Computed values

Calculations on SnInAg$_{10}$ (C2/m) (-3% (001) biaxial strain) with DFT (r2SCAN) yield a volume of 17.9 Å³ per atom. With r2SCAN+SOC, we obtain for CuPd2In3 (P4/mmm) a volume of 17.2 Å³ per atom. Calculations on Ga4SiGe3O14 (R-3m) with SevenNet-0 (machine-learned potential) yield a volume of 9.8 Å³ per atom. Calculations on MoCr$_3$Nb$_2$ (R$\bar{3}$m) (-0.5% (0001) biaxial strain) with r2SCAN+SOC yield a volume of 14.6 Å³ per atom. Calculations on InZnLiSe$_3$ (P1) with DFT-PBEsol yield a volume of 24.5 Å³ per atom. With DFT (LDA), we obtain for MoW$_2$NbC$_4$ (Cmm2) a volume of 10.4 Å³ per atom. With vdW-DF-C09, we obtain for IrBa$_2$H$_5$ (I4mm) a volume of 15.7 Å³ per atom. Calculations on Cs2KInCl6 (Fm-3m) with DFT-PBEsol yield a volume of 32.3 Å³ per atom. Calculations on In$_2$LaRbCl$_6$ (R3) (+1.6% (10$\bar{1}$0) biaxial strain) with PET-OMat-S (machine-learned potential) yield a volume of 38.4 Å³ per atom. Calculations on PtNb$_5$ (C2/m) with MS-PBEl yield a volume of 17.3 Å³ per atom. Calculations on CdTiSeO6 (P312) with hybrid DFT (HSE06) yield a volume of 11.5 Å³ per atom. With r2SCANh, we obtain for AgCuGeS$_2$Te (Cm) (-1.5% (010) biaxial strain) a volume of 22.5 Å³ per atom.